DFT results

## TaAl₃ intermetallic (I4/mmm), D0_22 structure, biaxial tension in (100) with ε₁₁ = ε₂₂, σ₃₃ = 0 along the plane normal
r²SCAN results
remark: past the first instability in r2SCAN
length of the most stretched Ta–Al bond at 9% biaxial strain: 3.144 angstrom
length of the most stretched Ta–Al bond at 10% biaxial strain: 3.177 angstrom
length of the most stretched Ta–Al bond at 11% biaxial strain: 3.207 angstrom
length of the most stretched Ta–Al bond at 12% biaxial strain: 3.231 angstrom